gaseous Ge(OMe)2⁻, doublet, anion of: dimethoxogermanium by ωB97X-D3(BJ) => Hirshfeld charge on Ge -0.17 e, Hirshfeld charge on each methoxy ligand -0.41 e, Hirshfeld spin population on the Ge atom 0.83, integrated Hirshfeld spin density on each methoxo ligand 0.09